{"compound": "Sr3Cu2Fe2O5S2", "space_group": "I4/mmm", "method": "r2SCAN meta-GGA", "distance to the next valence band of its spin [eV]": 0.00}
{"compound": "orthorhombic NpBr2Cl2", "space_group": "Cmmm, No. 65", "method": "r2SCAN+rVV10", "distance to the next valence band of its spin [eV]": 0.01}
{"compound": "monoclinic Cs2Bi(CO3)2", "space_group": "C2/m, No. 12", "method": "r2SCAN meta-GGA", "distance to the next valence band of its spin [eV]": 1.20}
{"compound": "monoclinic FeClO2", "space_group": "P2/c, No. 13", "method": "r2SCAN+U", "distance to the next valence band of its spin [eV]": 0.13}
{"compound": "K2CdVCl6", "space_group": "Fm-3m", "method": "r2SCAN+U+rVV10", "distance to the next valence band of its spin [eV]": 0.02}
{"compound": "monoclinic CdNiF5", "space_group": "C2/c, No. 15", "method": "r2SCAN+U", "distance to the next valence band of its spin [eV]": 0.00}
{"compound": "monoclinic Na2MnGa2O6", "space_group": "C2/m, No. 12", "method": "r2SCAN+U", "distance to the next valence band of its spin [eV]": 0.07}
{"compound": "tetragonal AgPbFeF6", "space_group": "P42nm, No. 102", "method": "r2SCAN+U", "distance to the next valence band of its spin [eV]": 0.00}
{"compound": "cubic Ni4TiGeO8", "space_group": "F-43m, No. 216", "method": "r2SCAN+U", "distance to the next valence band of its spin [eV]": 0.00}
{"compound": "double perovskite Ba2GdRuO6", "method": "r2SCAN meta-GGA", "distance to the next valence band of its spin [eV]": 0.21}
{"compound": "monoclinic W2O2(PO4)(P2O7)", "space_group": "P21/c, No. 14", "method": "r2SCAN+U", "distance to the next valence band of its spin [eV]": 0.00}
{"compound": "monoclinic Cu11Mg4O15", "space_group": "Pm, No. 6", "method": "r2SCAN meta-GGA", "distance to the next valence band of its spin [eV]": 0.08}
{"compound": "C3H7FeN2O2S", "space_group": "P-1", "method": "r2SCAN+rVV10", "distance to the next valence band of its spin [eV]": 0.38}
{"compound": "Ca4Ti4O11", "space_group": "P1", "method": "r2SCAN+U", "distance to the next valence band of its spin [eV]": 0.23}
{"compound": "tetragonal Bi2CmO4Br", "space_group": "P4/mmm, No. 123", "method": "r2SCAN meta-GGA", "distance to the next valence band of its spin [eV]": 0.68}
{"compound": "monoclinic Tl2MnBr2Cl2", "space_group": "C2/m, No. 12", "method": "r2SCAN+U+rVV10", "distance to the next valence band of its spin [eV]": 0.26}